the MgZrCo2 (110) surface [No. 225] (8.6 Å thin film) was studied in DFT (PBEsol), where its E_vac − EF equals 4.14 eV.

Cd3MgZn2Se5Te [No. 8] was studied in AM05, where its calculated band gap equals 1.02 eV.

Within DFT (PBEsol), V_O[0] in TlCoB2O6 [No. 148] (30-atom host supercell, chemical potentials taken from the elemental phases) (remark: doubtful) is found to have an E_f of 3.82 eV.

Within HSE06 hybrid DFT, Al_Hg (site 1 of 3) in ordered Cd0.625Hg0.375Te [No. 8] (substituted fraction x = 1/6) is found to have a calculated largest Eg near the Fermi energy of 0.673 eV and a calculated HOMO-LUMO gap of 0.000 eV.

Within HSE06 hybrid DFT, Hg2SiGeO6 [R-3] is found to have a median of the optical transition energies of 11.06 eV and a mixing energy relative to HgGeO3 and HgSiO3 in the R-3c structure of -0.669 meV/atom.

Within r2SCAN meta-GGA, a neutral Ag vacancy (site 3 of 3) in Pt7Ag5 [C2/m] (36-atom cell) is found to have a near-Fermi-level density of states (DOS, window half-width ≈ 0.4 eV) of 0.634 states/eV per atom.

Within r²SCAN+SOC, the Mg2Au3Bi (101) surface [No. 123] (9.5 Å thin film) is found to have a near-Fermi-level density of states (DOS, window half-width ≈ 0.2 eV) of 0.415 states/eV per atom.

A 2D sheet of indium monotelluride [No. 166] (layer count 3) was studied in optB86b-vdW, where its average electron effective mass equals 0.11 m_0.

Within MVS, Ge_As (next to 4 Al) in GaAl3N2As2 [No. 156] (substituted fraction x = 1/8) is found to have a near-Fermi-level density of states (DOS, window half-width ≈ 0.4 eV) of 0.105 states/eV per atom.

Within r2SCAN meta-GGA, Zr substituting for Nb in NbPt [P4/mmm] (1 in 16) is found to have a substitution energy E_sub of -0.43 eV.

Sb_Pb in Mg2PbMnO6 [No. 146] (substituted fraction x = 1/4) was studied in HSE06 hybrid DFT, where its net μ_spin per cell equals 13 μB.

Sr_i[0] in Sr2LuWO6 [No. 12] (30-atom simulation cell) was studied in r2SCAN meta-GGA, where its maximum host-atom displacement equals 1.357 Å.

Within DFT (PBEsol), the Mg3Y3RhPd2 (10-10) surface [No. 189] (6.3 Å thin film) is found to have a surface energy of 1.24 J/m2.

Sc6Te3S2 [No. 5] was studied in HSE06 hybrid DFT, where its enthalpy of formation equals -1.35 eV/atom.

Within MS0, the LiAgSO4 (100) surface [No. 82] (7.6 Å thin film) (remark: doubtful: it includes the strain energy of another functional's geometry) is found to have a surface energy of 0.32 J/m2.

Within r²SCAN-L, Cd_Cu in copper germanium telluride [No. 44] (with 25% cadmium) is found to have a near-Fermi-level density of states (DOS, window half-width ≈ 0.4 eV) of 0.209 states/eV per atom.

Sn2BiTaO6 [No. 146] was studied in LAK, where its calculated largest Eg near the Fermi energy equals 2.285 eV and its calculated HOMO-LUMO gap equals 2.285 eV.

Within DFT (PBEsol), Pb_Co (12-fold site) in Co2Al5 [No. 194] (substituted fraction x = 1/8) is found to have a substitution energy E_sub of 5.12 eV.

Within DFT (PBEsol), Mg substituting for Ti (13-fold site) in Ti3FeIr2 [P4/mmm] (8.33% Mg) is found to have a near-Fermi-level density of states (DOS, window half-width ≈ 0.4 eV) of 0.730 states/eV per atom.

Within r²SCAN+D3(BJ), a 2D sheet of In3GaTeSe3 [No. 6] (layer count 2) is found to have a cleavage energy Ecl of 0.25 J/m2.

Sn_Ta in tantalum pentoxide [No. 65] (with 25% tin) was studied in DFT (PBEsol) (remark: doubtful), where its net μ_spin per cell equals 0.439 μB and its max. atomic spin moment ms equals 0.068 μB.

Cd substituting for Ga in InGaSn2 [P4/mmm] (1 in 8) was studied in DFT (PBEsol) (remark: doubtful: the k-mesh, or the interpolation on it, may be too coarse), where its substitution energy E_sub equals 0.54 eV.

In_Ag (14-fold site) in Ca2ScAg3 [No. 123] (substituted fraction x = 1/12) was studied in PET-OMat-S (machine-learned potential), where its substitution energy E_sub equals -0.14 eV.

The (10-11) surface of Pt2Sn3 [R-3c] (11.1 Å film) was studied in r²SCAN+SOC, where its E_vac − EF equals 4.43 eV.

Within r2SCAN meta-GGA, Si substituting for Ga in Sc3Ga [Pm-3m] (12.5% Si) is found to have a near-Fermi-level density of states (DOS, window half-width ≈ 0.4 eV) of 1.334 states/eV per atom.

Si_Bi in sodium bismuthide [No. 165] (substituted fraction x = 1/6) was studied in DFT (PBEsol), where its substitution energy E_sub equals 2.38 eV.

La5In2As [No. 140] was studied in r2SCAN meta-GGA, where its lattice parameter along the a axis equals 8.799 Å and its lattice parameter c equals 12.73 Å.

the Cs2RbAsF6 (110) surface [No. 225] (13.3 Å thin film) was studied in HSE06 hybrid DFT, where its EA equals 1.00 eV.

the thallium nickelate (100) surface [No. 62] (5.3 Å thin film) was studied in r2SCAN meta-GGA, where its max. atomic spin moment ms equals 0.854 μB.

Within r2SCAN meta-GGA, the Sc3RhPd2Ga3 (10-10) surface [No. 189] (12.6 Å thin film) is found to have an E_vac − EF of 3.89 eV.

Within MACE-MPA-0 (machine-learned potential), Ag5BiTe6 [No. 12] (remark: without LO-TO splitting) is found to have a maximum zone-center phonon frequency (no LO-TO splitting) of 125 cm^-1.

Within mTASK, MnCr2O8 [P-3] is found to have a max. atomic spin moment ms of 3.049 μB.